compound & system & method & remark & activation barrier relative to the start of the reaction pathway [eV] & energy barrier of the reverse surface reaction, from adsorbed products [eV] & effective energy barrier including the desorption step (largest climb from any state to any later state) [eV] \\
\hline
amorphous SiO2 with 4.1×10¹⁴ OH/cm² & reaction O-H* + O-Co(iPr-amd)* → (O)2Co* + HiPr-amd (later ligand exchange; following O-H* + Co(iPr-amd)2 → O-Co(iPr-amd)* + HiPr-amd; the grafted Co is bonded to one O of the surface; iPr-amd = N,N'-diisopropylacetamidinato), in-plane supercell area 1.45 nm² & RPBE//r2SCAN+rVV10 & r2SCAN+rVV10 missed its lab check on barriers; a spin crossing wasn't calculated; may be largely strain; one patch of a glass that a learned potential made; the reference surface isn't in its lowest form & 0.11 & 0.60 & 0.82 \\